Calculated properties

4H-SiC, point defect H_i, 4H polytype, charge +1 | DFT (r2SCAN) (remark: such values missed their lab check) | initial-state C 1s core-level shift ΔEB with respect to the perfect crystal for the atom at 3.3 Å from the defect centre: 0.48 eV
C (Fd-3m, cubic), point defect O_i, charge 0 | DFT (r2SCAN) (remark: such values missed their lab check) | initial-state C 1s core-level shift ΔEB with respect to the perfect crystal for the atom at 2.8 Å from the defect centre: -0.05 eV | C 1s binding-energy shift from the defect-free crystal in the initial-state approximation (average of 2 atoms 3.2 Å from the defect center): -0.34 eV